Formula	Space group	Functional	Heat of formation [eV/atom]
Cd2Zn4S3Se3	P3m1	r2SCAN+SOC	-0.83